third intermediate in the aqueous cleavage of the B-N bond of B(NH2)(OH)-NHB(NH2)2 (a cluster model of boron nitride) by HF, 3 further explicit waters, etchant at 1 mol/L, associative path; at this point: adduct by ωB97M-V/SMD//B3LYP-D4 -> Wiberg bond order (WBO) of the boron–nitrogen bond to the leaving group 0.60, intrinsic atomic orbital (IAO) charge on the B center 0.90 e, net atomic charge of the leaving N from IAO population analysis -0.73 e, bond order (Wiberg) of the new B–F linkage 0.70
second transition state in the aqueous cleavage of the B-N bond of B(NH2)2-NHB(NH2)2 (a cluster model of boron nitride) by water, 3 further explicit waters, in pure water, associative path; at this point: H transfer by ωB97M-V/SMD//B3LYP-D4 -> Wiberg bond order (WBO) of the boron–nitrogen bond to the leaving group 0.72, intrinsic atomic orbital (IAO) charge on the B center 0.79 e, net atomic charge of the leaving N from IAO population analysis -0.80 e